Calculated properties

LaCo2Ga2B [P4/mmm], +3.38% shear strain between [100] and [001] by PBEsol+SOC -> total magnetic moment per atom 0.24 μB per atom
cubic Cs2KMoF6 [Fm-3m] by PBEsol+SOC -> total magnetic moment per atom 0.30 μB per atom
pyrophanite (MnTiO3) [R-3] by hybrid DFT (HSE06) -> total magnetic moment per atom 0.00 μB per atom
tetragonal Ta2VCu [P42/mmc] by DFT (r2SCAN) -> total magnetic moment per atom 0.33 μB per atom
cubic MnAl [Pm-3m], +1.6% biaxial strain parallel to (110), zero out-of-plane strain by optPBE-vdW -> total magnetic moment per atom 0.94 μB per atom
orthorhombic FeCl4 [Cmmm] by SCAN+rVV10 -> total magnetic moment per atom 0.00 μB per atom
FeAuF6 [R-3], +1.6% biaxial strain in the (10-10) plane, other dimensions held by BLYP -> total magnetic moment per atom 0.38 μB per atom
trigonal Fe3AlNi2 [P3m1] by r2SCAN+rVV10 -> total magnetic moment per atom 1.56 μB per atom
antiperovskite Co4N by DFT (LDA) -> total magnetic moment per atom 1.21 μB per atom
V3Cu5 [Amm2] by DFT (r2SCAN) (remark: doubtful) -> total magnetic moment per atom 0.42 μB per atom
tetragonal Co4Zn [I4/m], pressurized to 12 GPa by DFT (PBEsol) -> total magnetic moment per atom 1.13 μB per atom
Co4AlIn2Ge [Pmmm] by optB88-vdW -> total magnetic moment per atom 0.24 μB per atom
orthorhombic RuCoAl [Cmcm], (001) in-plane biaxial strain of -0.8% by hybrid DFT (HSE06) -> total magnetic moment per atom 0.95 μB per atom
defect chalcopyrite MnGa2Se4, (001) in-plane biaxial strain of -3.6% by DFT (PBEsol) -> total magnetic moment per atom 0.71 μB per atom
tetragonal ZnMnSn [P4/nmm], keeping the MgMnSn lattice by DFT (PBEsol) -> total magnetic moment per atom 0.85 μB per atom
tetragonal MnZn2CoSe4 [P-42m], uniaxial [001] strain of +0.75% by DFT (r2SCAN) -> total magnetic moment per atom 1.00 μB per atom
tetragonal PdCo8 [I4/mmm], (001) in-plane biaxial strain of +3% by optB88-vdW -> total magnetic moment per atom 1.51 μB per atom
cubic NbCo3S4 [P-43m] by hybrid DFT (HSE06) (remark: not the ground state) -> total magnetic moment per atom 0.75 μB per atom
Cd2MnS3 [P63mc], +2% biaxial strain in the (11-20) plane by DFT (r2SCAN) (remark: not the ground state) -> total magnetic moment per atom 0.83 μB per atom
TaWV2S8 [Pmm2] by DFT (LDA) -> total magnetic moment per atom 0.04 μB per atom
trigonal ZrVI6 [P-31m], pressurized to 8 GPa by PBEsol0 (remark: not the ground state) -> total magnetic moment per atom 0.38 μB per atom
Ta2FeCoNi4 [Cmmm] by PBEsol+SOC -> total magnetic moment per atom 0.29 μB per atom
tetragonal Sc2CoIn [P4/mmm], (100) in-plane biaxial strain of -1.5% by r2SCAN+SOC -> total magnetic moment per atom 0.24 μB per atom
monoclinic Ba4CoCuO6 [C2/m] by sX-LDA (remark: doubtful) -> total magnetic moment per atom 0.17 μB per atom
tetragonal La2Cr2O3Se2 [I4/mmm], keeping the La2Cr2O3S2 lattice by DFT (PBEsol) -> total magnetic moment per atom 0.40 μB per atom
β1-Mg3Nd by PBEsol+U (remark: doubtful: the run may have ended in a false, metastable or unconverged electronic or spin state) -> total magnetic moment per atom 1.02 μB per atom
tetragonal Ta2CrFe [P4/mmm] by r2SCAN+SOC -> total magnetic moment per atom 0.25 μB per atom
ilmenite CoTiO3 by SCAN+rVV10 -> total magnetic moment per atom 0.60 μB per atom
tetragonal LaCoGe [P4/nmm] by DFT (PBEsol) (remark: doubtful: it relaxed to a cell whose proportions differ from the given one's by over 8%) -> total magnetic moment per atom 0.12 μB per atom
cubic RuCo2Ga [Fm-3m] by DFT (r2SCAN) -> total magnetic moment per atom 1.22 μB per atom
BaVNiAs2 [I-4m2], on the lattice of BaVNiP2 by TM -> total magnetic moment per atom 0.21 μB per atom
MnPbSeTe [P4mm] by rVV10 (remark: not the ground state) -> total magnetic moment per atom 1.25 μB per atom